Calculated properties

| Formula | Space group | Case | Functional | Remark | Result |
|---|---|---|---|---|---|
| 4H-CSi | - | Ag atom occupying a Si lattice site (Ag_Si), 4H polytype, charge -1, spin 1, on the hexagonal site of Si, about C3v symmetry, nucleus: Si with 4 C at 1.84 to 1.90 Å, 1.84 Å from the atom with the most spin, mean of 6 alike | r2SCAN on HSE06 geometries | the isotropic part lacks core polarization | isotropic ²⁹Si hyperfine coupling a 7.44 MHz; axial ²⁹Si hyperfine coupling b (A∥ = a + 2b) -0.31 MHz |
| alpha-quartz SiO2 | P3221 | N on O's site next to interstitial Li, net spin 1 μB at charge -1 and 0 μB at charge -2, in a metastable form at charge -2 | DD-r2SCAN | one charge is never the lowest (negative U); the pair isn't bound at some charges; such values missed their lab check | emission width at 0 K (hole capture at charge -2) 0.76 eV |
| Ta2N | P-31m | dissolved Sb, rich limits set by the pure elements or spontaneous vacancies, ignoring other compounds | optB86b-vdW on r2SCAN geometries | not checked against measurements | equilibrium activation energy of diffusion as an interstitial, from its most stable site (Ta-rich) 5.60 eV; equilibrium activation energy of diffusion as an interstitial, from its most stable site (N-rich) 7.15 eV |
| the reaction ScCl3* → ScCl2* + Cl* on Al/Sc-terminated Al3Sc(111) precovered with 8.6 CH3 per nm² | - | 1.16 nm² cell | r2SCAN+rVV10//rev-vdW-DF2 | the same calculation in rev-vdW-DF2 missed its lab check on clean surfaces' barriers; only an estimate, as no saddle converged; it binds differently on the clean surface | energy of the transition state less that on the clean surface, both relative to the gas 2.58 eV |